Calculated properties

tetragonal TlAlAg2S4 (I-4)
functional: GGA-PBEsol
remark: doubtful
directionally averaged hole effective mass (harmonic mean): 0.382 m_0

orthorhombic SnAlTi6 (Pmm2)
functional: GGA-PBEsol
mean atomic volume: 16.8 Å3/atom

monoclinic Co3Fe2Re3 (Pm)
functional: SOGGA
density of states within about 0.4 eV of the Fermi energy: 1.032 states/eV per atom
largest local magnetic moment (spin contribution): 2.407 Bohr magnetons

monoclinic ZnBeSe2 (Cm)
functional: HSE
energy difference ΔE with respect to the Cm ordered configuration: 26.63 meV per atom

In3GaP3Sb (Cm)
functional: HSE
theoretical bandgap energy: 0.27 eV

tetragonal Mn2UGe2 (I4/mmm)
functional: PBEsol+SOC
remark: doubtful: the run may have ended in a false, metastable or unconverged electronic or spin state
largest orbital moment magnitude on any atom: 2.211 Bohr magnetons

triclinic C7H5NS5 (P-1), -0.5% uniaxial strain along [100]
functional: rVV10
theoretical minimum direct energy gap: 1.081 eV

rhombohedral FeLa2LiO6 (R-3), +1.5% uniaxial strain along [0001]
functional: r²SCAN
remark: not the ground state; doubtful
directionally averaged hole effective mass (harmonic mean): 2.726 m_0

rhombohedral Rb3TeO3F3 (R3)
functional: SevenNet-l3i5 (machine-learned potential)
E_f: -1.99 eV per atom

thiospinel Cr2CuS4, started as I41/amd
functional: GGA-PBEsol
density of states within about 0.4 eV of the Fermi energy: 0.433 states/eV per atom
largest local magnetic moment (spin contribution): 2.627 Bohr magnetons

tetragonal CoCuLaP2 (I-4m2)
functional: PET-OMat-S (machine-learned potential)
mean atomic volume: 16.2 Å3/atom

monoclinic MoNbTi2Se8 (Cm), +1.5% biaxial strain in the (100) plane
functional: HSE
theoretical bandgap energy: 0.00 eV

5H-VBaO3
functional: r²SCAN
density of states within about 0.4 eV of the Fermi energy: 0.343 states/eV per atom

InAl5P2As4 (Cm)
functional: r²SCAN-L
mean atomic volume: 22.8 Å3/atom

monoclinic InBiSb2Te6 (C2), C2 order with 58% unlike pairs
functional: PET-OMAD-S (machine-learned potential)
remark: doubtful
energy measured from that of the Imm2 ordering with an unlike-pair fraction of 67%: 0.438 meV per atom

Mg2NiO4 (Cmmm)
functional: GGA-PBEsol
remark: doubtful
electron band mass: 1.08 m_0

Hf3TaC4 (Pm-3m)
functional: GGA-PBEsol
E_f: -0.97 eV per atom

tetragonal In2GaFe5 (P4/mmm), at 20 GPa
functional: r²SCAN
volume change: -11.97 %

monoclinic Ni2Sr2As2N (C2/m), +2% uniaxial strain along [001]
functional: GGA-PBEsol
density of states within about 0.2 eV of the Fermi energy: 0.612 states/eV per atom
ΔE vs. the undeformed cell: 2.428 meV per atom
axial stress under uniaxial loading (tensile positive): 2.037 GPa

Pt3Ni5 (P4/mmm)
functional: PET-OMat-S (machine-learned potential)
lowest ω_opt(Γ) (< 0 if imaginary): 59.66 cm-1

triclinic C18H4Cl4As4S4 (P-1), +1.5% uniaxial strain along [001]
functional: LDA
theoretical bandgap energy: 0.68 eV

alpha-KrF2 (I4/mmm), at 1 GPa
functional: vdW-DF2
remark: doubtful
directionally averaged hole effective mass (harmonic mean): 2.946 m_0

CdZn3S3Se (Cm)
functional: r²SCAN
remark: without LO-TO splitting
highest-frequency Γ mode without LO–TO splitting: 321 cm-1

trigonal Zn2Ag2Sr3As4 (P-3m1)
functional: PET-OMAD-S (machine-learned potential)
lowest ω_opt(Γ) (< 0 if imaginary): 41.01 cm-1